1. SrLa3MgAlO8 (Amm2): r²SCAN Fröhlich polaron constant α of conduction electrons 2.50, polaron binding energy for electrons 152 meV, polaron mass for electrons 1.0 m₀, hole polaron coupling constant (Froehlich alpha) 4.92, hole polaron binding energy 303 meV, averaged LO-phonon energy ELO 58 meV
2. Sc₃ZnN (Pm-3m, #221): r²SCAN (remark: has imaginary modes) phonon ω_min (imaginary modes negative) -74 cm-1
3. PbFe3(PO4)(SO4)(OH)6 (R3m): r2SCAN+U square root of the c-axis mean-square displacement (MSD) of P at 298 K 0.064 Å, u_rms,⊥c(P, 298 K) 0.083 Å, square root of the c-axis mean-square displacement (MSD) of S at 298 K 0.066 Å, u_rms,⊥c(S, 298 K) 0.080 Å, square root of the c-axis mean-square displacement (MSD) of O at 298 K 0.093 Å, u_rms,⊥c(O, 298 K) 0.100 Å
4. MnH₂C₆O₄S (C2/c, #15): HSE06 optical dielectric constant 3.00, refraction index 1.73, birefringence 0.344, sub-bandgap reflectance 0.072, electronic part of the polarisability (αel) 16.2 Å³ per formula unit
5. CrTiO₃ (P1, #1): r2SCAN+U mean phonon frequency ⟨ω⟩ for Cr atoms 310 cm-1, mean phonon frequency ⟨ω⟩ for Ti atoms 289 cm-1, mean phonon frequency ⟨ω⟩ for O atoms 460 cm-1
6. Li2SnS3 (C2/c): r²SCAN first-neighbor distance r(Sn–S) 2.55 Å, first-neighbor distance r(Li–S) 2.56 Å
7. Be₂(BO₃)(OH)·H₂O (P1, #1), electron carriers: HSE06+SOC Seebeck coefficient at 300 K and a carrier concentration of 1e+18 cm⁻³ -414 μV/K, Seebeck coefficient at 300 K and a carrier concentration of 1e+19 cm⁻³ -223 μV/K, Seebeck coefficient at 300 K and a carrier concentration of 1e+20 cm⁻³ -74 μV/K
8. half-Heusler MgCuSn: r²SCAN plasma frequency 7.1 eV, Fermi velocity vF (rms) 1.08 ×10⁶ m/s, D(EF) including both spins 0.33 per eV per atom, Eliashberg coupling constant λ 0.28, transport electron-phonon coupling constant 0.26, median phonon energy weighted by α_tr²F(ω)/ω 17 meV